Computed values

compound; symmetry; theory; remark; enthalpy of formation [eV atom⁻¹]
LiSrP; P63/mmc, No. 194; r2SCAN meta-GGA; -; -1.16
Ba2SrCd2; P-3m1, No. 164; r2SCAN+D4; -; -0.22
Cd5Mg3Se4Te4; R3m; MACE-MPA-0 (machine-learned potential); -; -0.74
Ge2Sn2S3Se; Pm, No. 6; SOGGA; -; -0.35
ordered In1.5Ga0.5Te3; R3, No. 146; HSE06 hybrid DFT; -; -0.28
Ge2Sn3S7Se3; P3m1, No. 156; rVV10; -; -0.33
TiPtSi; P63mc, No. 186; AM05; -; -1.00
BeAg2I4; I-42m, No. 121; DFT (PBEsol); -; -0.53
AgCu5; P4/mmm, No. 123; WC; -; 0.05
CaZn2S2Te; P3m1, No. 156; r2SCAN meta-GGA; -; -1.13
MoGe; P213, No. 198; DFT (PBEsol); -; -0.18
IrRu; R-3m, No. 166; SCAN; -; -0.04
MnPbO3; R-3; SCAN; doubtful: it includes the strain energy of another functional's geometry; -1.83
RbCdIrBr5Cl; P1, No. 1; TM; -; -0.99
Pb6S3Se2Te; P3m1, No. 156; DFT (PBEsol); -; -0.39
ordered GaTe0.75Se0.25; Pm, No. 6; PET-OMAD-S+D3(BJ) (machine-learned potential); -; -0.31